Compound  Symmetry  Case  Theory  Remark  Surface energy [J/m²]
Pt7Ag4  C2/m  (001) surface, 6.7 Å film  SG4  doubtful: it includes the strain energy of another functional's geometry  1.9
trigonal AuCu5Sn6 (11-20) surface  P-31m  film 10.8 angstroms in thickness  BLYP  doubtful: it includes the strain energy of another functional's geometry  0.6
rhombohedral Ti2GaN (11-20) surface  R3m  film 7.4 angstroms in thickness  DFT-LDA  doubtful: it includes the strain energy of another functional's geometry  2.5
marcasite-type NiSe2 (100) surface  Pnnm  film 4.8 angstroms in thickness  DFT-LDA  doubtful: it includes the strain energy of another functional's geometry  1.0